Simulation summary

We ran r2SCAN on LaNiPtSb2 in P4/nmm, no. 129 and found that its computed band gap with spin-orbit coupling is 0.00 eV.
We ran HSE06 on AuIn4S3 in Pmmn, no. 59 and found that its computed band gap with spin-orbit coupling is 0.00 eV.
When La4SnAs2Se in P2/m, no. 10 is calculated with HSE06, the computed band gap with spin-orbit coupling is 0.00 eV.
When LaAuAsF in P4/nmm is calculated with HSE06, the computed band gap with spin-orbit coupling is 0.00 eV.
When Hf2ZrIrN in Cmcm, no. 63 is calculated with r2SCAN, the computed band gap with spin-orbit coupling is 0.00 eV.
We ran r2SCAN on Ca8PtAg2 in C2/m, no. 12 and found that its computed band gap with spin-orbit coupling is 0.00 eV.
We ran r2SCAN on WCr3Ir4 in I4/mmm, no. 139 and found that its computed band gap with spin-orbit coupling is 0.00 eV.
When Sn4AsSe6 in Cc, no. 9 is calculated with r²SCAN+rVV10, the computed band gap with spin-orbit coupling is 0.00 eV.
When Ta4CS5 in C2/m, no. 12 is calculated with r2SCAN, the computed band gap with spin-orbit coupling is 0.00 eV.
We ran HSE06 on PbTiTaO6 in P-31c and found that its computed band gap with spin-orbit coupling is 0.00 eV.
We ran r2SCAN on BaSn in I41/amd and found that its computed band gap with spin-orbit coupling is 0.00 eV.
When YScIr in Pnma is calculated with r2SCAN, the computed band gap with spin-orbit coupling is 0.00 eV.
When Ba6Au2In in Immm, no. 71 is calculated with r2SCAN, the computed band gap with spin-orbit coupling is 0.00 eV.
We ran r2SCAN on Ir2CuZn5 in I4/mmm, no. 139 and found that its computed band gap with spin-orbit coupling is 0.00 eV.
When Hf4O in Cmce, no. 64 is calculated with r2SCAN, the computed band gap with spin-orbit coupling is 0.00 eV.
When Ba8Y4CuW3O24 in I4/mmm, no. 139 is calculated with HSE06, the computed band gap with spin-orbit coupling is 2.32 eV.
When Sr2Ag3GaSn4 in P-4m2, no. 115 is calculated with r2SCAN, the computed band gap with spin-orbit coupling is 0.00 eV.
We ran r2SCAN on Au8Zn in I4/mmm, no. 139 and found that its computed band gap with spin-orbit coupling is 0.00 eV.
When Fr2SbBr6 in Fm-3m, no. 225 is calculated with r²SCAN+rVV10, the computed band gap with spin-orbit coupling is 0.00 eV.
We ran r²SCAN+rVV10 on Ba2Pt3AgSb4 in P-4m2, no. 115 and found that its computed band gap with spin-orbit coupling is 0.00 eV.
We ran r2SCAN on ScPt2 in Pnma, no. 62 and found that its computed band gap with spin-orbit coupling is 0.00 eV. When ScPt2 (Laves, Fd-3m) is measured, the band gap is 0 eV (a metal, no gap).
When NiPt3Si4 in P2_1/m, no. 11 is calculated with r2SCAN, the computed band gap with spin-orbit coupling is 0.00 eV.
We ran r2SCAN on Zr3Au4Ga2 in C2/m, no. 12 and found that its computed band gap with spin-orbit coupling is 0.00 eV.
We ran r2SCAN on V4WMn5 in P4/mmm and found that its computed band gap with spin-orbit coupling is 0.00 eV.